Calculated properties

1. Y3Ni8Ag [R3m]: DFT (r2SCAN) C11 218 GPa, C12 98.2 GPa, C13 89.0 GPa, C33 225 GPa, C44 51.3 GPa, C14 -7.5 GPa
2. CaLaMg4Ir2 [Amm2]: DFT (r2SCAN) C44 29.8 GPa, C55 25.4 GPa, C66 46.4 GPa
3. LaIr2Ga5 [Immm]: DFT (r2SCAN) C44 39.3 GPa, C55 28.2 GPa, C66 55.7 GPa
4. LaCuAl [P-62m]: DFT (r2SCAN) C11 83.8 GPa, C12 33.9 GPa, C13 71.0 GPa, C33 110 GPa, C44 47.1 GPa
5. LaAg10Zn2 [Fmmm]: DFT (r2SCAN) C11 142 GPa, C12 69.1 GPa, C13 64.6 GPa, C22 121 GPa, C23 88.8 GPa, C33 125 GPa
6. CuPtTe4 [P2/m]: r2SCAN+rVV10 C44 39.0 GPa, C55 26.1 GPa, C66 33.7 GPa, C15 -1.2 GPa, C25 11.6 GPa, C35 -18.4 GPa
7. α-Mg4B2S6O25: DFT (r2SCAN) C15 0.1 GPa
8. C8H6BrCl3O [P-1]: r2SCAN+rVV10 C11 17.2 GPa, C12 6.0 GPa, C13 6.6 GPa, C22 22.0 GPa, C23 8.5 GPa, C33 20.7 GPa
9. CrTi2Se6 [C2/m]: r2SCAN+rVV10 C11 42.7 GPa, C12 22.5 GPa, C13 37.7 GPa, C22 110 GPa, C23 21.8 GPa, C33 60.0 GPa
10. Au2P2S6 [C2/m]: r2SCAN+rVV10 C46 -1.4 GPa
11. ZrZnSb2 [Amm2]: DFT (r2SCAN) (remark: elastically unstable) C44 6.3 GPa, C55 -6.2 GPa, C66 74.7 GPa
12. Mg2Rh3Sn [P-3m1]: DFT (r2SCAN) C11 273 GPa, C12 96.0 GPa, C13 89.7 GPa, C33 287 GPa, C44 78.0 GPa, C14 -9.5 GPa
13. SrFeGe2 [P2_1/m]: DFT (r2SCAN) C44 54.0 GPa, C55 21.8 GPa, C66 31.4 GPa, C15 -10.4 GPa, C25 11.0 GPa, C35 11.3 GPa
14. NiRhIrPt [P4mm]: DFT (r2SCAN) C11 499 GPa, C12 149 GPa, C13 198 GPa, C33 363 GPa, C44 167 GPa, C66 121 GPa
15. C8H13I2NO [P2_1]: r2SCAN+rVV10 C46 0.0 GPa
16. HgSnSe [Cmcm]: r2SCAN+rVV10 C11 42.2 GPa, C12 24.3 GPa, C13 18.8 GPa, C22 26.8 GPa, C23 13.6 GPa, C33 81.6 GPa
17. Cu2MoO5 [C2/m]: DFT (r2SCAN) C11 108 GPa, C12 46.1 GPa, C13 68.5 GPa, C22 99.8 GPa, C23 49.3 GPa, C33 165 GPa
18. Au5Al2 [C2/c]: DFT (r2SCAN) C46 3.3 GPa
19. Bi2CuVO7 [P-1]: DFT (r2SCAN) C45 2.1 GPa, C46 12.1 GPa, C56 -0.2 GPa
20. Ba2SrCaSe4 [P2/m]: r2SCAN+rVV10 C46 11.1 GPa
21. CuC6O4N8H4 [P-1]: r2SCAN+rVV10 C44 5.3 GPa, C55 13.2 GPa, C66 12.1 GPa, C14 2.3 GPa, C15 -6.2 GPa, C16 -4.1 GPa
22. C16H26N2O7 [P1]: r2SCAN+rVV10 C45 -0.3 GPa, C46 -0.5 GPa, C56 0.2 GPa
23. yttrium monoaluminate perovskite: DFT (r2SCAN) C44 147 GPa, C55 106 GPa, C66 170 GPa
24. MgZn3Al2 [C2/c]: DFT (r2SCAN) C11 98.4 GPa, C12 58.5 GPa, C13 63.8 GPa, C22 97.4 GPa, C23 63.0 GPa, C33 105 GPa